Calculated properties

compound & case & theory & remark & minimum temperature of the ALD window, scanned from 50 to 400 °C [°C] \\
\hline
thermal ALD of Rh on Rh(111) with a (MeCp)Rh(chd) dose, an O$_2$ dose and a CH$_3$OH dose in sequence & doses: 10 Pa for 2 s then 100 Pa for 10 s then 100 Pa for 10 s, with 5 s purges, chd: 1,3-cyclohexadiene & a mean-field microkinetic model on r2SCAN+rVV10//rev-vdW-DF2 (worse than guessing on published processes) & this model missed its lab check; the model has no sink for the precursor's carbon, so any that stays limits growth; the slab's lower magnetic state isn't used & 225 \\
W(C$_6$H$_6$)$_2$/H$_2$O$_2$ thermal ALD process for W on W(110) & doses: 10 Pa for 2 s then 100 Pa for 10 s, with 5 s purges & a mean-field microkinetic model on optB88-vdW//rev-vdW-DF2 (worse than guessing on published processes) & this model missed its lab check; the model has no sink for the precursor's carbon, so any that stays limits growth; saturation is unsure, as dense layers rebuild the surface & 375 \\
thermal ALD of Ru on Ru(0001) from Ru(hfac)2(CO)2, then O3, then H2 & doses: 10 Pa for 2 s then 100 Pa for 10 s then 100 Pa for 10 s, with 5 s purges, hfac: hexafluoroacetylacetonate & a mean-field microkinetic model on r2SCAN+rVV10//rev-vdW-DF2 (worse than guessing on published processes) & this model missed its lab check; the model has no sink for the precursor's carbon, so any that stays limits growth & 125 \\
thermal ALD of Ir on Ir(100) using CpIr(COD) and O$_3$ & doses: 10 Pa for 2 s then 100 Pa for 10 s, with 5 s purges, cod: 1,5-cyclooctadiene & a mean-field microkinetic model on r2SCAN+rVV10//rev-vdW-DF2 (worse than guessing on published processes) & this model missed its lab check; the model has no sink for the precursor's carbon, so any that stays limits growth; near this end, the cycles swing, perhaps falsely, and their mean is taken & 250 \\
Ti(CH$_3$)Cl$_3$/SiHCl$_3$/H$_2$ thermal ALD of TiSi$_2$ on Si/Ti-terminated C54-TiSi$_2$(131) (a < b < c axes) & doses: 10 Pa for 2 s then 100 Pa for 10 s then 100 Pa for 10 s, with 5 s purges & a mean-field microkinetic model on rev-vdW-DF2 (worse than guessing on published processes) & this model missed its lab check; growth from the precursor alone may be false; the model has no sink for the precursor's carbon, so any that stays limits growth; some by-products' volatility is assumed; saturation is unsure, as dense layers rebuild the surface; rests on which adsorbates are assumed to crowd each other; the precursor may go on decomposing, so the real window may end far lower; the film may be impure; by-products leave only because the model's crowding weakens their binding; near this end, the outcome rests on a by-product's vapour pressure, which is very unsure; near this end, the cycles swing, perhaps falsely, and their mean is taken & 250 \\